First-principles data

Ac2LaNa3Te6 (C2/m) was studied in rev-vdW-DF2 (remark: doubtful: it includes the strain energy of another functional's geometry), where its alloy formation enthalpy from the R-3m parent compounds NaAcTe2 and NaLaTe2 equals 1.694 meV/atom.